zirconium iron nitride Zr4FeN2 in No. 63, (021)-oriented surface; DFT (r2SCAN); workfunction 3.12 eV
ordered CdSe0.5S0.5 in No. 122; hybrid DFT (HSE06); calculated direct gap Eg^dir 1.76 eV
Mg2Ge3O8(100) surface in No. 12; DFT (r2SCAN); E_vac − E_VBM 5.59 eV
gallium molybdenum oxide Ga6MoO12 in No. 148; DFT (r2SCAN); lattice contribution to the thermal conductivity along a at 300 K (Boltzmann transport, r2SCAN functional) 2.96 W/(m·K); lattice thermal conductivity along the b axis at 300 K (BTE, r2SCAN) 2.96 W/(m·K); c-axis lattice thermal conductivity at 300 K from the Boltzmann transport equation with r2SCAN 2.98 W/(m·K); r2SCAN BTE mean free path Λ50 at 50% thermal conductivity accumulation at 300 K 11.9 nm; mean κ_lat at 300 K with no phonon–isotope scattering (r2SCAN phonon BTE) 2.97 W/(m·K); four-phonon scattering fraction for heat-carrying modes at 300 K from the Boltzmann transport equation with r2SCAN 8.9 %
copper mercury manganese oxide CuHgMn2O6 in No. 2; HSEsol (remark: the magnetic order is undecided); net magnetic moment μ 0.00 Bohr magnetons per atom
gallium aluminum nitride Ga2AlN3 in No. 44; phonons at Γ and the response to a field (r2SCAN); AMSET input static dielectric constant ε0 9.2; effective POP energy 95 meV
indium niobium oxide InNb3O9 in No. 4, (102)-oriented surface; DFT (PBEsol); surface energy 0.71 J m⁻²
samarium gallium sulfide Sm3GaS6 in No. 36; DFT (r2SCAN); dh 1.1 pC/N; algebraically smallest principal piezoelectric strain constant under a polar-axis field -1.15 pC/N; highest piezoelectric charge constant in shear 3.1 pC/N; maximum thickness-shear mode (TSM) coupling k² 0.3 %